- Rb2Sn2O3 (space group R-3m): a calculation of effective masses (r²SCAN on HSE06's structure, without spin-orbit coupling) hole effective mass in the lightest direction 0.25 m_e, highest hole effective mass in any crystal direction 0.37 m_e, separation ΔE between the top valence band and the next lower band at the hole band edge 2.34 eV, minimum interband spacing to the next-higher band over near-edge electron states 0.00 eV, minimum energy spacing between the highest and second-highest valence bands near the band edge 2.24 eV, magnitude of the exchange splitting of the conduction band edge 0.00 eV
- FeOCl-type ZrNBr: r²SCAN+D4 hole effective mass in the lightest direction 0.41 m_e, highest hole effective mass in any crystal direction 14.76 m_e, separation ΔE between the top valence band and the next lower band at the hole band edge 0.50 eV, mean valence-band hole mass parallel to the layers 0.57 m_e
- Al2Se3 (space group Cc, no. 9): a calculation of effective masses (r²SCAN on HSE06's structure, without spin-orbit coupling) hole effective mass in the lightest direction 0.60 m_e, highest hole effective mass in any crystal direction 5.05 m_e, separation ΔE between the top valence band and the next lower band at the hole band edge 0.93 eV, minimum interband spacing to the next-higher band over near-edge electron states 0.41 eV, minimum energy spacing between the highest and second-highest valence bands near the band edge 0.61 eV
- CuCaAs (space group P63/mmc, no. 194): a calculation of effective masses (r²SCAN on HSE06's structure, without spin-orbit coupling) hole effective mass in the lightest direction 0.14 m_e, highest hole effective mass in any crystal direction 0.80 m_e, separation ΔE between the top valence band and the next lower band at the hole band edge 0.00 eV, minimum interband spacing to the next-higher band over near-edge electron states 0.00 eV, minimum energy spacing between the highest and second-highest valence bands near the band edge 0.00 eV, average effective mass of the heavier carrier (r2SCAN) 0.77 m_e
- MoO3 (space group I4mm, no. 107): r²SCAN+D4 hole effective mass in the lightest direction 1.04 m_e, separation ΔE between the top valence band and the next lower band at the hole band edge 1.68 eV, mean valence-band hole mass parallel to the layers 1.04 m_e
- BiGeO6As (space group P1, no. 1): a calculation of effective masses (r²SCAN on HSE06's structure, without spin-orbit coupling) hole effective mass in the lightest direction 1.64 m_e, highest hole effective mass in any crystal direction 6.40 m_e, separation ΔE between the top valence band and the next lower band at the hole band edge 0.39 eV, minimum interband spacing to the next-higher band over near-edge electron states 0.79 eV, minimum energy spacing between the highest and second-highest valence bands near the band edge 0.27 eV
- LiMg3SiAs (space group Pmm2): a calculation of effective masses (r²SCAN on HSE06's structure, without spin-orbit coupling) hole effective mass in the lightest direction 0.18 m_e, highest hole effective mass in any crystal direction 5.80 m_e, separation ΔE between the top valence band and the next lower band at the hole band edge 0.11 eV, minimum interband spacing to the next-higher band over near-edge electron states 0.54 eV, minimum energy spacing between the highest and second-highest valence bands near the band edge 0.04 eV, magnitude of the exchange splitting of the conduction band edge 0.00 eV
- TiK4O4 (space group P-43m, no. 215): a calculation of effective masses (r²SCAN on HSE06's structure, without spin-orbit coupling) hole effective mass in the lightest direction 29.69 m_e, highest hole effective mass in any crystal direction 29.69 m_e, separation ΔE between the top valence band and the next lower band at the hole band edge 0.00 eV, minimum interband spacing to the next-higher band over near-edge electron states 0.90 eV, minimum energy spacing between the highest and second-highest valence bands near the band edge 0.00 eV
- CaLiAs (space group Pnma, no. 62): a calculation of effective masses (r²SCAN on HSE06's structure, without spin-orbit coupling) hole effective mass in the lightest direction 0.24 m_e, highest hole effective mass in any crystal direction 0.86 m_e, separation ΔE between the top valence band and the next lower band at the hole band edge 0.09 eV, minimum interband spacing to the next-higher band over near-edge electron states 0.00 eV, minimum energy spacing between the highest and second-highest valence bands near the band edge 0.02 eV, average effective mass of the heavier carrier (r2SCAN) 0.63 m_e
- WPbBa2O6 (space group R-3, no. 148): a calculation of effective masses (r²SCAN on HSE06's structure, without spin-orbit coupling) hole effective mass in the lightest direction 0.45 m_e, highest hole effective mass in any crystal direction 0.63 m_e, separation ΔE between the top valence band and the next lower band at the hole band edge 1.57 eV, minimum interband spacing to the next-higher band over near-edge electron states 0.34 eV, minimum energy spacing between the highest and second-highest valence bands near the band edge 1.16 eV
- ordered In0.75Al0.25As0.25P0.75 (space group Pmm2, no. 25): a calculation of effective masses (r²SCAN on HSE06's structure, without spin-orbit coupling) hole effective mass in the lightest direction 0.16 m_e, highest hole effective mass in any crystal direction 26.87 m_e, separation ΔE between the top valence band and the next lower band at the hole band edge 0.65 eV, minimum interband spacing to the next-higher band over near-edge electron states 0.49 eV, minimum energy spacing between the highest and second-highest valence bands near the band edge 0.05 eV, average effective mass of the heavier carrier (r2SCAN) 0.39 m_e
- double perovskite YBa2SbO6: a calculation of effective masses (r²SCAN on HSE06's structure, without spin-orbit coupling) hole effective mass in the lightest direction 2.18 m_e, highest hole effective mass in any crystal direction 2.18 m_e, separation ΔE between the top valence band and the next lower band at the hole band edge 0.00 eV, minimum interband spacing to the next-higher band over near-edge electron states 0.38 eV, minimum energy spacing between the highest and second-highest valence bands near the band edge 0.00 eV, magnitude of the exchange splitting of the conduction band edge 0.00 eV
- InNaGe2O6 pyroxene: a calculation of effective masses (r²SCAN on HSE06's structure, without spin-orbit coupling) hole effective mass in the lightest direction 2.58 m_e, highest hole effective mass in any crystal direction 10.06 m_e, separation ΔE between the top valence band and the next lower band at the hole band edge 0.17 eV, minimum interband spacing to the next-higher band over near-edge electron states 2.78 eV, minimum energy spacing between the highest and second-highest valence bands near the band edge 0.06 eV, magnitude of the exchange splitting of the conduction band edge 0.00 eV
- CaCdGe2O6 (space group R3): a calculation of effective masses (r²SCAN on HSE06's structure, without spin-orbit coupling) hole effective mass in the lightest direction 1.72 m_e, highest hole effective mass in any crystal direction 7.04 m_e, separation ΔE between the top valence band and the next lower band at the hole band edge 0.28 eV, minimum same-k energy spacing from the lowest conduction band to the next near the conduction band minimum in r²SCAN 3.87 eV, minimum energy spacing between the highest and second-highest valence bands near the band edge 0.04 eV
- MgSb2O6 (space group P-31m, no. 162): a calculation of effective masses (r²SCAN on HSE06's structure, without spin-orbit coupling) hole effective mass in the lightest direction 1.61 m_e, highest hole effective mass in any crystal direction 12.81 m_e, separation ΔE between the top valence band and the next lower band at the hole band edge 0.66 eV, minimum same-k energy spacing from the lowest conduction band to the next near the conduction band minimum in r²SCAN 3.37 eV, minimum energy spacing between the highest and second-highest valence bands near the band edge 0.02 eV
- ilmenite-type ZnSiO3 (space group R-3): a calculation of effective masses (r²SCAN on HSE06's structure, without spin-orbit coupling) hole effective mass in the lightest direction 2.07 m_e, highest hole effective mass in any crystal direction 4.92 m_e, separation ΔE between the top valence band and the next lower band at the hole band edge 0.16 eV, minimum interband spacing to the next-higher band over near-edge electron states 3.18 eV, minimum energy spacing between the highest and second-highest valence bands near the band edge 0.00 eV
- cubic SnBaO3: a calculation of effective masses (r²SCAN on HSE06's structure, without spin-orbit coupling) hole effective mass in the lightest direction 1.93 m_e, highest hole effective mass in any crystal direction 1.93 m_e, separation ΔE between the top valence band and the next lower band at the hole band edge 0.00 eV, minimum same-k energy spacing from the lowest conduction band to the next near the conduction band minimum in r²SCAN 3.84 eV, minimum energy spacing between the highest and second-highest valence bands near the band edge 0.00 eV
- ordered Rb0.5K0.5O (space group P-62m, no. 189): a calculation of effective masses (r²SCAN on HSE06's structure, without spin-orbit coupling) hole effective mass in the lightest direction 4.65 m_e, highest hole effective mass in any crystal direction 9.65 m_e, separation ΔE between the top valence band and the next lower band at the hole band edge 0.00 eV, minimum interband spacing to the next-higher band over near-edge electron states 0.64 eV, minimum energy spacing between the highest and second-highest valence bands near the band edge 0.00 eV
- BeZnSe2 (space group I-42d, no. 122): a calculation of effective masses (r²SCAN on HSE06's structure, without spin-orbit coupling) hole effective mass in the lightest direction 0.65 m_e, highest hole effective mass in any crystal direction 0.66 m_e, separation ΔE between the top valence band and the next lower band at the hole band edge 0.03 eV, minimum interband spacing to the next-higher band over near-edge electron states 0.02 eV, minimum energy spacing between the highest and second-highest valence bands near the band edge 0.00 eV
- PbSb2O6-type CaSb2O6: a calculation of effective masses (r²SCAN on HSE06's structure, without spin-orbit coupling) hole effective mass in the lightest direction 2.58 m_e, highest hole effective mass in any crystal direction 8.31 m_e, separation ΔE between the top valence band and the next lower band at the hole band edge 0.49 eV, minimum interband spacing to the next-higher band over near-edge electron states 3.01 eV, minimum energy spacing between the highest and second-highest valence bands near the band edge 0.13 eV
- In2Zn3Te6 (space group R3, no. 146): a calculation of effective masses (r²SCAN on HSE06+D3's structure, without spin-orbit coupling) hole effective mass in the lightest direction 0.89 m_e, highest hole effective mass in any crystal direction 0.90 m_e, separation ΔE between the top valence band and the next lower band at the hole band edge 0.00 eV, minimum interband spacing to the next-higher band over near-edge electron states 0.74 eV, minimum energy spacing between the highest and second-highest valence bands near the band edge 0.00 eV, average effective mass of the heavier carrier (r2SCAN) 0.90 m_e
- AlGeSe (space group P-3m1, no. 164): a calculation of effective masses (r²SCAN on HSE06+D3's structure, without spin-orbit coupling) hole effective mass in the lightest direction 0.26 m_e, separation ΔE between the top valence band and the next lower band at the hole band edge 0.00 eV, minimum interband spacing to the next-higher band over near-edge electron states 0.22 eV, minimum energy spacing between the highest and second-highest valence bands near the band edge 0.00 eV
- MgKSb (space group P4/nmm, no. 129): a calculation of effective masses (r²SCAN on HSE06's structure, without spin-orbit coupling) hole effective mass in the lightest direction 0.42 m_e, separation ΔE between the top valence band and the next lower band at the hole band edge 0.00 eV, minimum interband spacing to the next-higher band over near-edge electron states 0.18 eV, minimum energy spacing between the highest and second-highest valence bands near the band edge 0.00 eV, average effective mass of the heavier carrier (r2SCAN) 0.64 m_e
- KAgSe (space group P4/nmm): a calculation of effective masses (r²SCAN on HSE06's structure, without spin-orbit coupling) hole effective mass in the lightest direction 0.64 m_e, highest hole effective mass in any crystal direction 44.05 m_e, separation ΔE between the top valence band and the next lower band at the hole band edge 0.00 eV, minimum interband spacing to the next-higher band over near-edge electron states 2.05 eV, minimum energy spacing between the highest and second-highest valence bands near the band edge 0.00 eV, average effective mass of the heavier carrier (r2SCAN) 0.95 m_e
- BiRbO2 (space group C2/c, no. 15): a calculation of effective masses (r²SCAN on HSE06's structure, without spin-orbit coupling) hole effective mass in the lightest direction 0.95 m_e, highest hole effective mass in any crystal direction 7.81 m_e, separation ΔE between the top valence band and the next lower band at the hole band edge 0.89 eV, minimum interband spacing to the next-higher band over near-edge electron states 1.14 eV, minimum energy spacing between the highest and second-highest valence bands near the band edge 0.69 eV
- SiSeS (space group Cmmm, no. 65): a calculation of effective masses (r²SCAN on HSE06's structure, without spin-orbit coupling) hole effective mass in the lightest direction 1.13 m_e, highest hole effective mass in any crystal direction 2.98 m_e, valence-band DOS effective mass 1.92 m_e, separation ΔE between the top valence band and the next lower band at the hole band edge 1.43 eV, minimum energy spacing between the highest and second-highest valence bands near the band edge 1.18 eV
- MgLa3O4N (space group P4/mmm, no. 123): a calculation of effective masses (r²SCAN on HSE06's structure, without spin-orbit coupling) hole effective mass in the lightest direction 0.60 m_e, highest hole effective mass in any crystal direction 6.08 m_e, separation ΔE between the top valence band and the next lower band at the hole band edge 0.00 eV, minimum interband spacing to the next-higher band over near-edge electron states 1.09 eV, minimum energy spacing between the highest and second-highest valence bands near the band edge 0.00 eV, average effective mass of the heavier carrier (r2SCAN) 0.85 m_e
- Zn2SrO3 (space group Cmc21, no. 36): a calculation of effective masses (r²SCAN on HSE06's structure, without spin-orbit coupling) hole effective mass in the lightest direction 1.07 m_e, highest hole effective mass in any crystal direction 8.80 m_e, separation ΔE between the top valence band and the next lower band at the hole band edge 0.12 eV, minimum interband spacing to the next-higher band over near-edge electron states 2.68 eV, minimum energy spacing between the highest and second-highest valence bands near the band edge 0.04 eV
- CaSnO3 (space group R-3): a calculation of effective masses (r²SCAN on HSE06's structure, without spin-orbit coupling) hole effective mass in the lightest direction 3.40 m_e, highest hole effective mass in any crystal direction 4.20 m_e, separation ΔE between the top valence band and the next lower band at the hole band edge 0.22 eV, minimum same-k energy spacing from the lowest conduction band to the next near the conduction band minimum in r²SCAN 3.27 eV, minimum energy spacing between the highest and second-highest valence bands near the band edge 0.00 eV
- Cs2O2 (space group Immm): a calculation of effective masses (r²SCAN on HSE06's structure, without spin-orbit coupling) hole effective mass in the lightest direction 1.58 m_e, highest hole effective mass in any crystal direction 2.88 m_e, separation ΔE between the top valence band and the next lower band at the hole band edge 0.67 eV, minimum interband spacing to the next-higher band over near-edge electron states 0.44 eV, minimum energy spacing between the highest and second-highest valence bands near the band edge 0.52 eV
- BiSI (space group P3m1, no. 156): a calculation of effective masses (r²SCAN on HSE06+D3's structure, without spin-orbit coupling) hole effective mass in the lightest direction 0.77 m_e, highest hole effective mass in any crystal direction 1.06 m_e, separation ΔE between the top valence band and the next lower band at the hole band edge 0.62 eV, minimum interband spacing to the next-higher band over near-edge electron states 0.62 eV, minimum energy spacing between the highest and second-highest valence bands near the band edge 0.45 eV
- ZnAs2 (space group P21/c, no. 14): a calculation of effective masses (r²SCAN on HSE06's structure, without spin-orbit coupling) hole effective mass in the lightest direction 0.13 m_e, highest hole effective mass in any crystal direction 6.12 m_e, separation ΔE between the top valence band and the next lower band at the hole band edge 0.49 eV, minimum interband spacing to the next-higher band over near-edge electron states 0.46 eV, minimum energy spacing between the highest and second-highest valence bands near the band edge 0.00 eV, magnitude of the exchange splitting of the conduction band edge 0.00 eV [measured: hole mass = 2.45 m_e (monoclinic)]